We ran GGA-PBEsol on Pt5PbP in P4/mmm (-1.2% biaxial strain in the (110) plane) and found that its atomic volume is 15.9 Å³ per atom.
When NbWSe5 in P21/m (under biaxial strain of +0.8% in the (100) plane) is calculated with DFT-LDA, the DOS within ~0.4 eV of E_F is 0.215 states/eV per atom.
When Fe13Ga3 in Amm2 is calculated with PBEsol+DMFT, the largest local d moment surviving at long times in the paramagnet is 2.291 μ_B and the highest instantaneous on-site magnetic moment of the d electrons is 2.590 μ_B.
When Bi2Sb4Se9 in P-1 is calculated with HSE06+D3(BJ), the computed minimum direct band gap is 0.490 eV and the hole conductivity effective mass (directional harmonic mean) is 0.236 m₀.
We ran TASK on SiO2 in P21/c (under biaxial strain of -1.5% in the (100) plane) and found that its hole conductivity effective mass (directional harmonic mean) is 2.460 m₀.
We ran r2SCAN+D3(BJ) on 1T-Lu2CCl2 and found that its formation energy is -1.88 eV/atom.
We ran vdW-DF-C09 on RbKS5 in Cm and found that its conduction-band effective mass is 1.00 m₀.
When Ta2TiNb3C6 in P3m1 is calculated with PET-MAD-S 1.6 (machine-learned potential) (remark: without LO-TO splitting), the highest phonon wavenumber at q = 0 (without LO–TO splitting) is 698 cm-1.